Calculated properties

Task: estimate the r²SCAN result for Ce₃Ni₁₃B₂ in P6/mmm, No. 191.
Answer: highest mode slope 5.2 cm-1/GPa, highest mode Gruneisen parameter 1.33 and bulk modulus 158 GPa

Task: estimate the r²SCAN result for brannerite-type copper(II) metavanadate in C2/m, No. 12.
Answer: highest mode slope -12.4 cm-1/GPa, highest mode Gruneisen parameter -0.35 and bulk modulus 26 GPa

Q: What does r²SCAN give for ScB₄ in P4/mbm, No. 127?
A: The highest mode slope is 9.5 cm-1/GPa, the highest mode Gruneisen parameter is 1.25, the least Gruneisen parameter of modes from 50 cm-1 is -0.11 and the bulk modulus is 182 GPa.

Q: What does r²SCAN give for orthorhombic perovskite yttrium orthoscandate?
A: The highest mode slope is 4.9 cm-1/GPa, the highest mode Gruneisen parameter is 1.29, the least Gruneisen parameter of modes from 50 cm-1 is 0.0 and the bulk modulus is 176 GPa.

Task: estimate the r²SCAN result for half-Heusler YNiSb.
Answer: highest mode slope 3.5 cm-1/GPa, highest mode Gruneisen parameter 1.74, least Gruneisen parameter of modes from 50 cm-1 1.74 and bulk modulus 98 GPa

Task: estimate the r2SCAN+rVV10 result for ScSiSe3 in R-3.
Answer: highest mode slope 2.5 cm-1/GPa, highest mode Gruneisen parameter 0.11, least Gruneisen parameter of modes from 50 cm-1 0.1 and bulk modulus 27 GPa

Task: estimate the r2SCAN+rVV10 result for Mg₃TeSe₂ in Cc, No. 9.
Answer: highest mode slope 8.3 cm-1/GPa, highest mode Gruneisen parameter 1.28, least Gruneisen parameter of modes from 50 cm-1 -1.4 and bulk modulus 46 GPa

Q: What does r²SCAN give for cobalt triphosphide in Im-3, No. 204?
A: The highest mode slope is 3.6 cm-1/GPa, the highest mode Gruneisen parameter is 1.17, the least Gruneisen parameter of modes from 50 cm-1 is 0.24 and the bulk modulus is 158 GPa.
In experiments on CoP3 (Im-3), the bulk modulus is 152 GPa (skutterudite).